Calculated properties

* γ-indium(II) selenide, S_Se center (site 1 of 2), 1 of 14 replaced: r2SCAN+rVV10 substitution energy -0.17 eV
* ordered Mg₀.₈Zn₀.₂O(010) surface (space group Immm), thickness t = 6.3 Å: r2SCAN E_vac − E_CBM 1.78 eV
* Li₂ClF(110) surface (space group P4/mmm), thickness t = 7.2 Å: PBEsol+D3(BJ) (remark: doubtful: the cells may differ in a second way, such as a distortion that only some of them made, so their differences needn't come from the stated change) E_vac − E_CBM 0.50 eV
* In₃As₂Sb (space group P3m1), neutral V_As center (site 1 of 4), 36-atom cell, μ_i = μ_i(pure element): PBEsol E_form 2.33 eV
* cubic cesium hexaiodozirconate(111) surface, thickness t = 20.0 Å: TPSS (remark: doubtful: it includes the strain energy of another functional's geometry) surface energy γ 0.02 J m-2
* Ti₂Zr₃Si₃ (space group P6₃/mcm), Hf_Zr center, 1 of 12 replaced: BLYP (remark: doubtful: it includes the strain energy of another functional's geometry) substitution energy 0.11 eV
* Cd₄MgSe₂Te₃(100) surface (space group I-4m2), thickness t = 4.5 Å: r2SCAN ionization potential 5.59 eV
* TlCsClI(110) surface (space group P4mm), thickness t = 6.8 Å: PBEsol E_vac − E_CBM 1.63 eV
* HgCd₂SeTe₂ (space group P3m1): PBE+D3(BJ) ΔH_f -0.30 eV/atom
* Al₅Cu₂NiCo₂ (space group P4mm), Si_Al center (site 2 of 5), 10% Si substitution: PBEsol mean density of states in a window of roughly ±0.4 eV centred on E_F 0.372 states/eV per atom, spin polarization ratio near the Fermi energy 1.46 %, net spin magnetisation per cell 1.401 μ_B, largest local magnetic moment (spin contribution) 0.420 μ_B
* InSbTe₃ (space group R3m), atomically thin sheet, 1 ML: vdW-DF2 calculated E_g 0.30 eV
* WTaS₂Se₂ (space group Cm), atomically thin sheet, 1 ML: PBE+D3(BJ) work function Φ 5.55 eV
* Ge (space group P-3m1), In substituting for Ge, 1 in 36: PBE (remark: doubtful: it includes the strain energy of another functional's geometry) substitution energy 0.71 eV
* AgAl6 (space group C2/m), Pb substituting for Al (next to 2 Ag and 10 Al), 8.33% Pb: PBEsol mean density of states in a window of roughly ±0.4 eV centred on E_F 0.360 states/eV per atom
* MoTiN₂ (space group P3m1), neutral V_Mo center (site 1 of 2), supercell of 32 atoms: r2SCAN mean density of states in a window of roughly ±0.4 eV centred on E_F 0.402 states/eV per atom, spin polarization ratio near the Fermi energy -7.28 %, net spin magnetisation per cell 1.97 μ_B, largest local magnetic moment (spin contribution) 0.422 μ_B
* cadmium monoantimonide (CdSb) (space group Pbca), (001) slab, thickness t = 8.5 Å: r2SCAN E_vac − E_CBM 3.76 eV
* IrHgO₃ (space group Cmcm): MACE-MPA-0 (machine-learned potential) V/N 13.9 Å^3/atom
* molybdenum (Mo), (001) slab, thickness t = 7.8 Å: LDA work function Φ 4.37 eV [observed: work function 4.4 eV (single crystal, (001) face)]
* NiMg₃O₄ (space group Pm-3m): PBEsol (remark: not the ground state) mean density of states in a window of roughly ±0.4 eV centred on E_F 0.219 states/eV per atom, largest local magnetic moment (spin contribution) 0.001 μ_B
* NbMoTe₄ (space group P-6m2), Fe_Mo center, 1 of 4 replaced: LDA mean density of states in a window of roughly ±0.4 eV centred on E_F 0.614 states/eV per atom, spin polarization ratio near the Fermi energy 11.30 %, net spin magnetisation per cell 1.525 μ_B, largest local magnetic moment (spin contribution) 1.949 μ_B
* B27 titanium monosilicide(100) surface, thickness t = 9.7 Å: PBEsol mean NN distance 2.442 Å, slab thickness between the outermost nuclei 8.068 Å, smallest interatomic separation 2.368 Å
* In₂CuPS₂(100) surface (space group I-4m2), thickness t = 4.0 Å: PBE+D3(BJ) surface energy γ 0.64 J m-2
* MoTi₃N₂ (space group Imm2): optB86b-vdW calculated E_g 0.00 eV
* aluminium nitride (AlN), As_N center, 1 of 18 replaced: rSCAN (remark: doubtful: it includes the strain energy of another functional's geometry) substitution energy 5.72 eV
* GeSi5 (space group P2/m), Al substituting for Si (site 3 of 5), 1 in 20: PBE unit cell dimension a 6.760 Å, lattice parameter b 3.905 Å, unit-cell parameter c 9.613 Å, doped-site bond distance d_avg, averaged over the 4 nearest neighbours 2.444 Å, change in average atomic volume 1.175 %
* TiSi₃O₈ (space group Immm): r2SCAN theoretical density 4.252 g/cc, mean NN distance 1.784 Å, unit cell dimension a 5.516 Å, lattice parameter b 6.011 Å, unit-cell parameter c 6.128 Å, average distance from Ti to its 6 nearest neighbors 1.917 Å
* CsSnICl2 (space group P4/mmm): revTPSS (remark: doubtful: it includes the strain energy of another functional's geometry) energy relative to the composition-weighted average of CsSnI₃ and CsSnCl₃ in their Pm-3m forms 16.84 meV per atom
* BaSi (space group Cmcm), (001) surface, 22.5 Å film: PBE work function Φ 2.42 eV
* C11b moly disilicide: PBE (remark: doubtful: it includes the strain energy of another functional's geometry) ΔH_f -0.48 eV/atom [observed: formation enthalpy -134 kJ/mol, or -0.463 eV/atom (298 K)]
* SiGe (space group I-4m2), (100) surface, 3.9 Å film, hydrogen-capped: PBEsol ionization potential 4.93 eV
* ordered Si₀.₅Ge₀.₅O₂(110) surface (space group I4₁md), thickness t = 6.5 Å: rigid-ion Morse (force field) surface energy γ 1.87 J m-2
* ordered InP₀.₂As₀.₈ (space group Cm), Ga_In center (site 2 of 5), 1 of 15 replaced: PBE (remark: doubtful: it includes the strain energy of another functional's geometry) substitution energy -0.16 eV